Calculated properties

With RPBE at r2SCAN's lattice, we obtain for F_O in β-Ga2O3 (C2/m) (charge +1, at a 3-fold site of O, Cs symmetry) a d_min(F–Ga) at the defect of 1.952 Å.